Simulation summary

bare Cu(111), reaction Ta(NtBu)(NMe2)3 → C10H26N4Ta* + H* (by C-H scission; Ta(NtBu)(NMe2)3 = (tert-butylimido)tris(dimethylamido)tantalum) at a full inhibitor layer of aniline (bound by aniline → C6H6N* + ½ H2; 5.4 per nm²), less one molecule per cell,, 1.48 nm² cell, gas at 10 Pa; transition-state theory on rev-vdW-DF2//r2SCAN+rVV10 (remark: not checked against measurements; a product has no bond to the surface, and might desorb; with estimated vibrations); lg(k_rev/s⁻¹), T = 250 °C 2.4